When an extra N atom in amorphous W2C (mean over cells, without zero-point energy) is calculated with PBEsol on rescaled r2SCAN geometries (remark: not checked against measurements; a most stable site has a host atom moved to another place, and a lower one may have been missed; a learned potential made the glass), the solution energy Es per dissolved atom at the energetically preferred site, from N2 gas is -1.32 eV.
We ran PBEsol on rescaled r2SCAN geometries on an additional Br atom in a-Ti35Si22N43 (energetically most favourable site in one cell, with titanium neighbours 2.52, 2.63, 2.69 and 2.71 Å away, ZPVE omitted) (remark: not checked against measurements; a site's energy may be too low, if the glass itself settled; a most stable site has a host atom moved to another place, and a lower one may have been missed; a learned potential made the glass) and found that its solution energy Es per dissolved atom at the energetically preferred site, from Br2 gas is -0.60 eV.